| compound | case | functional | remark | result |
|---|---|---|---|---|
| polar Pca2₁ phase of HfO2 with 3.12 cat.% Y and 3.12 cat.% Ta | stress-free, one quasi-random Hf30YTaO64 cell, uniform polarization reversal with the polar and spacer layers swapping roles | PBEsol | not checked against measurements; another path to the same state is lower | ferroelectric switching barrier 83.7 meV per formula unit |
| reaction Ti(CH3)2Cp2(g) + 4 SiHCl3(g) + 4 H2(g) → TiSi2(s) + 2 SiCl4(g) + 6 C2H4(g) + 4 HCl(g) | - | rev-vdW-DF2 | this method missed its lab check, putting depositions too far uphill | ΔE_elec of reaction 3.96 eV; free energy of reaction, ΔGr, at 200 °C and a partial pressure of 1 bar for each gas 1.86 eV; free energy of reaction, ΔGr, at 300 °C and a partial pressure of 1 bar for each gas 1.34 eV; free energy of reaction, ΔGr, at 400 °C and a partial pressure of 1 bar for each gas 0.85 eV |
| substitutional O on the N site at the 180° domain wall lying in the (11-20) plane of wurtzite AlN | the armchair inversion boundary, charge +1, one defect per 107 Å² of wall, wall moving held flat | HSE06 on r²SCAN+rVV10 geometries | not checked against measurements; uncorrected for its images' field, which can attract the wall | energy barrier for the domain wall to step through the defect in the easier direction 1.946 eV; barrier to the wall stepping through the defect in the less favorable direction 1.946 eV; largest overall uphill energy for the domain wall to get past the defect, easier of the two directions 2.131 eV; overall energy barrier for the domain wall to pass the defect, harder direction 2.131 eV |
| the reaction Al(C2H5)2F* → Al(C2H5)2* + F* on Al-terminated γ-TiAl(110) | - | harmonic transition-state theory on RPBE//rev-vdW-DF2 | a reactant or product has no intact minimum | log10 k_fwd (s⁻¹) at 200 °C 8.5; log10 k_fwd (s⁻¹) at 300 °C 9.3; log10 k_fwd (s⁻¹) at 400 °C 9.9; log10 of the reactive uptake coefficient per gas-surface collision at T = 300 °C -4.5 |
| amorphous oxide of In and Ga in the atomic ratio 1:5 | O atom (neighbours Ga at 1.88 Å (which has 4 O), Ga at 1.90 Å (4 O), Ga at 2.01 Å (4 O); 2.87 Å from the defect) at an O vacancy (charge +1; the missing O was bonded to 3 Ga; nearest metals Ga at 1.7 Å, Ga at 1.9 Å, Ga at 2.2 Å, Ga at 3.4 Å and Ga at 3.5 Å) | LAK on r²SCAN geometries | a learned potential made the glass; this form is never the stable one in HSE06 | s-orbital spin population in the atom's PAW sphere 0.010 electrons; α minus β p-electron population in the atom's PAW sphere 0.076 electrons |
| dissociation of adsorbed cyclo[CH2CH2CH2CH2CH2CH2CH2CH] into cyclo[CH2CH2CH2CH2CH2CH2CHCH]* and H* on Cu(111) | - | optB88-vdW//rev-vdW-DF2 | not checked against measurements | ΔE of reaction with adsorbates at infinite separation -0.21 eV |
| InGaZnO4 (amorphous, quench rate = 270 K/ps) | Zn atom (bonded to 6 O; 2.37 Å from the defect) at interstitial H (charge +1; as a hydroxyl; nearest metals Zn at 2.4 Å, Zn at 2.5 Å, Ga at 2.6 Å, In at 2.8 Å and Zn at 2.8 Å) | r2SCAN | such values missed their lab check; a learned potential made the glass; includes a lasting rearrangement of the glass | ⁶⁷Zn NMR quadrupolar coupling parameter C_Q -15.7 MHz; EFG asymmetry parameter η 0.03 |
| electron-impact ion-pair formation from gas-phase ZrOF2 giving ZrOF⁺ and F⁻ | - | PBE0-D3(BJ)//ωB97X-D3(BJ) | not checked against measurements | thermodynamic threshold energy at 0 K 10.34 eV |